1. amorphous silicon oxycarbide with 9% C and no H (modelled as Si42C10O64), reaction Si-C + HBr → Si-Br + H-C of one molecule with one Si-C bond, at one 1.97 Å bond picked for a low transition state, with the attacked Si bonded to 2 O and 2 C, and the leaving C to 4 Si at angles of 84°, 104° and 129° to the bond, at the transition state: r2SCAN+rVV10 (remark: the glass is a bond-switching model) imaginary frequency (rest of the glass fixed) 143 cm-1, interatomic distance from the attacked Si center to the leaving-group C 2.34 Å, distance of the molecule's bromine atom from the attacked silicon atom 2.95 Å, internuclear distance r from the transferred H to the Br of the attacking molecule 1.96 Å, distance d(C–H) between the leaving and transferred atoms 1.26 Å
2. borophosphosilicate glass with three B and two P to 14 Si (modelled as Si28B6P4O75), reaction Si-O + H2S → Si-SH + H-O of one molecule with one Si-O bond, at one 1.62 Å bond picked for a low transition state, with the attacked Si bonded to 4 O, and the leaving O to 2 Si at an angle of 144° to the bond, at the transition state: r2SCAN+rVV10 (remark: the glass is a bond-switching model) imaginary frequency (rest of the glass fixed) 793 cm-1, interatomic distance from the attacked Si center to the leaving-group O 1.86 Å, distance of the molecule's sulfur atom from the attacked silicon atom 2.33 Å, internuclear distance r from the transferred H to the S of the attacking molecule 1.55 Å, distance d(O–H) between the leaving and transferred atoms 1.28 Å
3. a-Si:H (10% H, H$_{12}$Si$_{108}$ cell), reaction Si-Si + CH3OH → Si-OCH3 + H-Si of one molecule with one Si-Si bond, at one 2.45 Å bond picked for a low transition state, with the attacked Si bonded to 1 H and 3 Si, and the leaving Si to 4 Si at angles of 109°, 119° and 122° to the bond, at the transition state: r2SCAN+rVV10 (remark: a learned potential made the glass) imaginary frequency (rest of the glass fixed) 496 cm-1, Si–Si distance between the attacked center and the leaving atom 3.22 Å, distance of the molecule's oxygen atom from the attacked silicon atom 1.76 Å, internuclear distance r from the transferred H to the O of the attacking molecule 1.10 Å, distance d(Si–H) between the leaving and transferred atoms 2.15 Å